Crystal & Space group & Method & Result \\
\hline
Sr-In compound Sr$_{3}$In$_{2}$ & C2/c & DFT (r2SCAN) & bare intraband plasma frequency ħω_p 2.25 eV; lowest unscreened intraband plasma energy over electric-field directions 2.07 eV; lowest plasmon energy 9.99 eV; plasmonic quality factor −ε$_{1}$/ε$_{2}$ at 633 nm 0.50; absorptance averaged over the solar spectrum in the opaque limit 44 %; visible light transmittance of a 10 nm film 42 % \\
Ca-Mg-Pt-In compound Ca$_{2}$Mg$_{3}$Pt$_{2}$In & Cm & DFT (r2SCAN) & bare intraband plasma frequency ħω_p 4.24 eV; lowest unscreened intraband plasma energy over electric-field directions 2.98 eV; lowest plasmon energy 10.02 eV; plasmonic quality factor −ε$_{1}$/ε$_{2}$ at 633 nm 0.89; absorptance averaged over the solar spectrum in the opaque limit 34 %; visible light transmittance of a 10 nm film 40 % \\
Ag-Sn compound Ag$_{3}$Sn & Imm2 & DFT (r2SCAN) & bare intraband plasma frequency ħω_p 7.22 eV; lowest unscreened intraband plasma energy over electric-field directions 6.97 eV; plasmonic quality factor −ε$_{1}$/ε$_{2}$ at 633 nm 1.0; absorptance averaged over the solar spectrum in the opaque limit 23 %; visible light transmittance of a 10 nm film 24 %; mean interband ε″ (800–2500 nm) 38 \\
Sr-Ca-Pt compound Sr$_{2}$Ca$_{6}$Pt & Fm$\bar{3}$m & DFT (r2SCAN) & bare intraband plasma frequency ħω_p 2.93 eV; lowest plasmon energy 4.37 eV; transparency window width above the plasmon energy 0.00 eV; plasmonic quality factor −ε$_{1}$/ε$_{2}$ at 633 nm 1.2; absorptance averaged over the solar spectrum in the opaque limit 32 %; visible light transmittance of a 10 nm film 58 % \\
MgIn$_{4}$SnS$_{8}$ (magnesium indium tin sulfide) & R3m & DFT (r2SCAN) & bare intraband plasma frequency ħω_p 1.54 eV; lowest unscreened intraband plasma energy over electric-field directions 1.46 eV; lowest plasmon energy 16.25 eV; interband absorption edge 0.50 eV; absorptance averaged over the solar spectrum in the opaque limit 79 %; visible light transmittance of a 10 nm film 80 % \\
Ba2BiZnO6 & Fm-3m & DFT (r2SCAN) & bare intraband plasma frequency ħω_p 2.35 eV; lowest plasmon energy 1.64 eV; transparency window width above the plasmon energy 0.00 eV; absorptance averaged over the solar spectrum in the opaque limit 74 %; visible light transmittance of a 10 nm film 84 %; mean interband ε″ (800–2500 nm) 4.7 \\
W-Ni-Rh-Ir compound WNiRhIr & I$\bar{4}$m2 & DFT (r2SCAN) & bare intraband plasma frequency ħω_p 4.96 eV; lowest unscreened intraband plasma energy over electric-field directions 4.72 eV; absorptance averaged over the solar spectrum in the opaque limit 37 %; visible light transmittance of a 10 nm film 13 %; energy width ΔE of the hyperbolic window 0.00 eV; mean interband ε″ (800–2500 nm) 44 \\
AlB2-type TbB$_{2}$ & - & DFT (r2SCAN) & bare intraband plasma frequency ħω_p 5.32 eV; lowest unscreened intraband plasma energy over electric-field directions 4.82 eV; lowest plasmon energy 17.99 eV; absorptance averaged over the solar spectrum in the opaque limit 54 %; visible light transmittance of a 10 nm film 52 %; energy width ΔE of the hyperbolic window 0.00 eV \\
Sr-Ag-Ga-Sn compound Sr$_{2}$Ag$_{4}$GaSn$_{3}$ & P$\bar{4}$m2 & DFT (r2SCAN) & bare intraband plasma frequency ħω_p 5.24 eV; lowest unscreened intraband plasma energy over electric-field directions 4.59 eV; lowest plasmon energy 11.45 eV; plasmonic quality factor −ε$_{1}$/ε$_{2}$ at 633 nm 1.1; absorptance averaged over the solar spectrum in the opaque limit 34 %; visible light transmittance of a 10 nm film 50 % \\
Cu$_{4}$SrSbP$_{2}$ & P4/mmm & DFT (r2SCAN) & bare intraband plasma frequency ħω_p 4.47 eV; lowest unscreened intraband plasma energy over electric-field directions 3.76 eV; lowest plasmon energy 15.11 eV; plasmonic quality factor −ε$_{1}$/ε$_{2}$ at 633 nm 0.19; absorptance averaged over the solar spectrum in the opaque limit 47 %; visible light transmittance of a 10 nm film 53 % \\
CaPt2Sn2 & P21/m & DFT (r2SCAN) & bare intraband plasma frequency ħω_p 4.39 eV; lowest unscreened intraband plasma energy over electric-field directions 3.16 eV; lowest plasmon energy 12.28 eV; plasmonic quality factor −ε$_{1}$/ε$_{2}$ at 633 nm 0.72; absorptance averaged over the solar spectrum in the opaque limit 35 %; visible light transmittance of a 10 nm film 32 % \\
Ta$_{5}$Sb (tantalum antimonide) & Cmmm & DFT (r2SCAN) & bare intraband plasma frequency ħω_p 3.89 eV; lowest unscreened intraband plasma energy over electric-field directions 3.27 eV; lowest plasmon energy 20.95 eV; plasmonic quality factor −ε$_{1}$/ε$_{2}$ at 633 nm 0.05; absorptance averaged over the solar spectrum in the opaque limit 42 %; visible light transmittance of a 10 nm film 20 % \\
La-Ag-Al compound La$_{3}$Ag$_{3}$Al$_{8}$ & Immm & DFT (r2SCAN) & bare intraband plasma frequency ħω_p 2.21 eV; lowest unscreened intraband plasma energy over electric-field directions 1.97 eV; lowest plasmon energy 13.24 eV; absorptance averaged over the solar spectrum in the opaque limit 39 %; visible light transmittance of a 10 nm film 15 %; energy width ΔE of the hyperbolic window 0.00 eV \\
Au8Ga3 & Cmmm & DFT (r2SCAN) & bare intraband plasma frequency ħω_p 6.78 eV; lowest unscreened intraband plasma energy over electric-field directions 6.43 eV; plasmonic quality factor −ε$_{1}$/ε$_{2}$ at 633 nm 2.0; absorptance averaged over the solar spectrum in the opaque limit 18 %; visible light transmittance of a 10 nm film 34 %; energy width ΔE of the hyperbolic window 0.00 eV \\
In-Bi compound In$_{5}$Bi & Cmmm & DFT (r2SCAN) & bare intraband plasma frequency ħω_p 7.11 eV; lowest unscreened intraband plasma energy over electric-field directions 6.82 eV; lowest plasmon energy 11.13 eV; plasmonic quality factor −ε$_{1}$/ε$_{2}$ at 633 nm 1.3; absorptance averaged over the solar spectrum in the opaque limit 15 %; visible light transmittance of a 10 nm film 13 % \\
Cu-Au compound CuAu$_{5}$ & Amm2 & DFT (r2SCAN) & bare intraband plasma frequency ħω_p 8.26 eV; lowest unscreened intraband plasma energy over electric-field directions 7.80 eV; plasmonic quality factor −ε$_{1}$/ε$_{2}$ at 633 nm 1.1; absorptance averaged over the solar spectrum in the opaque limit 22 %; visible light transmittance of a 10 nm film 41 %; energy width ΔE of the hyperbolic window 0.00 eV \\
Y-Ni-Ga compound Y$_{2}$NiGa$_{10}$ & I4/mmm & DFT (r2SCAN) & bare intraband plasma frequency ħω_p 3.91 eV; lowest unscreened intraband plasma energy over electric-field directions 1.83 eV; lowest plasmon energy 14.38 eV; absorptance averaged over the solar spectrum in the opaque limit 36 %; visible light transmittance of a 10 nm film 12 %; energy width ΔE of the hyperbolic window 0.00 eV \\
La2RhIr & Amm2 & DFT (r2SCAN) & bare intraband plasma frequency ħω_p 2.47 eV; lowest unscreened intraband plasma energy over electric-field directions 1.94 eV; lowest plasmon energy 10.77 eV; absorptance averaged over the solar spectrum in the opaque limit 41 %; visible light transmittance of a 10 nm film 16 %; energy width ΔE of the hyperbolic window 0.00 eV \\
Zr-Co-Sn compound Zr$_{2}$Co$_{3}$Sn & P6$_{3}$/mmc & DFT (r2SCAN) & bare intraband plasma frequency ħω_p 1.56 eV; lowest unscreened intraband plasma energy over electric-field directions 1.51 eV; lowest plasmon energy 16.97 eV; absorptance averaged over the solar spectrum in the opaque limit 41 %; visible light transmittance of a 10 nm film 18 %; energy width ΔE of the hyperbolic window 0.00 eV \\
Yb & Fm$\bar{3}$m & DFT (r2SCAN) & bare intraband plasma frequency ħω_p 2.18 eV; lowest plasmon energy 5.88 eV; plasmonic quality factor −ε$_{1}$/ε$_{2}$ at 633 nm 0.28; absorptance averaged over the solar spectrum in the opaque limit 40 %; visible light transmittance of a 10 nm film 29 %; mean interband ε″ (800–2500 nm) 32 \\
Y5AlS4 & I4/m & DFT (r2SCAN) & bare intraband plasma frequency ħω_p 3.72 eV; lowest unscreened intraband plasma energy over electric-field directions 3.43 eV; lowest plasmon energy 14.97 eV; plasmonic quality factor −ε$_{1}$/ε$_{2}$ at 633 nm 0.13; absorptance averaged over the solar spectrum in the opaque limit 52 %; visible light transmittance of a 10 nm film 46 % \\
Er-Os compound ErOs$_{2}$ & P6$_{3}$/mmc & DFT (r2SCAN) & bare intraband plasma frequency ħω_p 4.06 eV; lowest unscreened intraband plasma energy over electric-field directions 3.63 eV; lowest plasmon energy 8.87 eV; plasmonic quality factor −ε$_{1}$/ε$_{2}$ at 633 nm 0.05; absorptance averaged over the solar spectrum in the opaque limit 37 %; visible light transmittance of a 10 nm film 15 % \\
HfNbPd & P4/nmm & DFT (r2SCAN) & bare intraband plasma frequency ħω_p 4.28 eV; lowest unscreened intraband plasma energy over electric-field directions 4.02 eV; lowest plasmon energy 11.14 eV; plasmonic quality factor −ε$_{1}$/ε$_{2}$ at 633 nm 0.01; absorptance averaged over the solar spectrum in the opaque limit 41 %; visible light transmittance of a 10 nm film 23 % \\
Ti3AuC & P21/m & DFT (r2SCAN) & bare intraband plasma frequency ħω_p 2.60 eV; lowest unscreened intraband plasma energy over electric-field directions 1.83 eV; lowest plasmon energy 13.90 eV; absorptance averaged over the solar spectrum in the opaque limit 46 %; visible light transmittance of a 10 nm film 26 %; energy width ΔE of the hyperbolic window 0.00 eV \\